Compound & Space group & System & Method & Remark & Result & experiment \\
\hline
tetragonal Ta$_4$Ru$_2$NiAl$_9$ intermetallic & P4mm & - & hybrid DFT (HSE06) & - & bulk modulus 166 GPa & - \\
tetragonal In$_7$NP$_6$ & I$\bar{4}$m2 & - & hybrid DFT (HSE06) & - & calculated band gap 0.95 eV & - \\
foordite (SnNb$_2$O$_6$) & - & +4.5% biaxial strain in the (001) plane, other dimensions held & DFT-PBEsol & - & energy relative to the unstrained cell 37.72 meV/atom; mean in-plane stress, positive in tension 9.699 GPa & - \\
LiTaO3 & R-3c & - & SevenNet-l3i5 (machine-learned potential) & - & formation energy -2.70 eV per atom & LiTaO3 (hexagonal, R3c): formation enthalpy = -1419.2 kJ/mol (298 K) \\
wolframite-type MgWO$_4$ & P2/c & -0.5% biaxial strain in the (001) plane & mTASK & doubtful & hole mass (harmonic mean over directions) 2.518 m_e & - \\
AgCo3Al4 & P4/mmm & - & MACE-MPA-0 (machine-learned potential) & - & elastic constant C44 76.47 GPa; Poisson's ratio (Hill average) 0.305; longitudinal speed of sound in a polycrystal 6.229 km/s; transverse speed of sound in a polycrystal 3.300 km/s; elastic Debye temperature 471.0 K & - \\
wurtzite GaP & P6$_3$mc & - & EV93 & - & hole mass (harmonic mean over directions) 0.313 m_e & GaP (phase not stated): hole mass = 0.6 m_e (4 K) \\
NiAs-type AlAs & P6$_3$/mmc & +1% uniaxial strain along [0001] & DFT-PBEsol & - & density of states within about 0.2 eV of the Fermi level 0.225 states/eV per atom; mean Fermi velocity 6.260 10⁵ m/s; energy relative to the unstrained cell 0.351 meV/atom; uniaxial stress, positive in tension 1.018 GPa & - \\
rhombohedral La$_4$AsTe$_3$ & R$\bar{3}$m & - & PET-OMat-S (machine-learned potential) & - & elastic constant C44 45.30 GPa; Poisson's ratio (Hill average) 0.299; longitudinal speed of sound in a polycrystal 3.748 km/s; transverse speed of sound in a polycrystal 2.008 km/s; elastic Debye temperature 208.3 K & - \\
CsRbK2Pt2Te4 & C2 & +0.5% biaxial strain in the (010) plane & DD-r2SCANH+SOC & - & calculated band gap 1.93 eV & - \\
orthorhombic BaMn$_2$NP & Cmcm & - & r2SCAN-L & not the ground state & density of states within about 0.2 eV of the Fermi level 0.682 states/eV per atom; spin polarisation near the Fermi level -6.26 %; largest spin moment on one atom 1.962 μB & - \\
tetragonal TiFeBC & P4/nmm & - & PBEsol+DMFT & not the ground state & largest lasting moment of a d shell in the paramagnet 0.757 μB; largest instantaneous moment of a d shell 1.857 μB; mass enhancement of the quasiparticles 1.872 & - \\
Ti2V2C3N & R-3m & - & DFT (r2SCAN) & - & volume 9.3 Å³ per atom & - \\
monoclinic Ag$_2$ZnSiSe$_2$Te$_2$ & C2 & - & rMGGAC & - & hole mass (harmonic mean over directions) 0.408 m_e & - \\
Nb5C4N & R-3m & at 10 GPa & MACE-MPA-0 (machine-learned potential) & - & volume 11.0 Å³ per atom & - \\
monoclinic RuCuAl$_4$ intermetallic & C2/m & - & revTPSS & - & calculated band gap 0.00 eV & - \\